Computed values

When electrons in ZnSiSb2 (I-42d) is calculated with r²SCAN + SOC (remark: The undoped crystal's own electrons and holes change the coefficient by 10 μV/K or more up to 10¹⁹ per cm³ at 900 K, and the second set's often at heavier doping and lower temperature too. Those values hang on the gap, and on giving electrons and holes the same relaxation time. r2SCAN usually makes a gap too narrow. HSE06 gives these bands a gap of 1.02 eV), the Seebeck coefficient (1e+18 cm⁻³ doping, 300 K) is -478 μV K⁻¹, the Seebeck coefficient (1e+19 cm⁻³ doping, 300 K) is -292 μV K⁻¹, the Seebeck coefficient (1e+20 cm⁻³ doping, 300 K) is -145 μV K⁻¹ and the Seebeck coefficient (1e+21 cm⁻³ doping, 300 K) is -48 μV K⁻¹.
We ran r²SCAN and PBEsol+U on defect chalcopyrite manganese selenogallate and found that its elastic constant C<sub>11</sub> is 55.6 GPa, its elastic constant C<sub>12</sub> is 25.5 GPa, its elastic constant C<sub>13</sub> is 32.7 GPa, its elastic constant C<sub>33</sub> is 59.2 GPa, its elastic constant C<sub>44</sub> is 31.6 GPa and its elastic constant C<sub>66</sub> is 26.4 GPa.